crystal & symmetry & functional & remark & transverse acoustic velocity vT in polycrystalline form [km s⁻¹] & elastic-constant Debye temperature TD [K] \\
\hline
Cd4Ca4SiGe3 & I4mm & GGA-PBEsol & - & 2.551 & 296.8 \\
Sn2Ru3CoMn2 & Fmmm & MACE-MPA-0 (machine-learned potential) & - & 3.053 & 412.0 \\
Zn4Y3LaCa4 & Cm & SevenNet-0 (machine-learned potential) & - & 1.847 & 201.5 \\
AuVO3 & Cm & r²SCAN & - & 1.826 & 243.8 \\
AlInNa2SeS3 & P1 & GGA-PBEsol & - & 1.819 & 208.4 \\
CuSc2O4 & P4/ncc & GGA-PBEsol & not the ground state & 3.951 & 590.5 \\
SrSnS2 & P21/m & GGA-PBEsol & - & 2.356 & 265.0 \\
GaAlZnSe3Te & P1 & PET-OMAD-S (machine-learned potential) & - & 2.196 & 247.5 \\
NbAgCo3Ni & R3m & r²SCAN & doubtful & 3.018 & 429.8 \\
WCoPt & Imm2 & GGA-PBEsol & - & 2.754 & 385.2 \\
CdZn3Mg2Se4Te2 & Cm & PET-OMAD-S (machine-learned potential) & - & 1.909 & 213.9 \\
CoAg2Sr2O2S2 & I4/mmm & r²SCAN & - & 2.685 & 345.4 \\
FeCs2F5 & P4/mmm & GGA-PBEsol & - & 1.797 & 214.6 \\
scheelite-type VYO4 & - & r²SCAN & - & 3.665 & 536.2 \\
MnFeO3 & R-3 & GGA-PBEsol & - & 3.603 & 570.2 \\
KSbS & P21/m & GGA-PBEsol & - & 1.222 & 126.0 \\
Ca3SeTe2 & Immm & rev-vdW-DF2 & - & 2.682 & 284.1 \\
Ag4In3SnSb4 & Pm & PET-OMAD-S (machine-learned potential) & - & 1.259 & 150.0 \\
CdMg3SeTe3 & Amm2 & PBEsol+D3(BJ) & - & 1.650 & 177.1 \\
Ba2MgCdPt4In2 & C222 & SevenNet-0 (machine-learned potential) & - & 1.258 & 146.2 \\
Au5Cr & Cmmm & GGA-PBEsol & - & 1.468 & 193.8 \\
Ca3SrK2Rb2Sb4 & Fmm2 & PET-OMat-S (machine-learned potential) & - & 1.638 & 156.6 \\
NbCu3 & I4/mmm & LDA & - & 2.471 & 357.0 \\
VHf3C2Si2 & P3m1 & GGA-PBEsol & - & 3.407 & 465.4 \\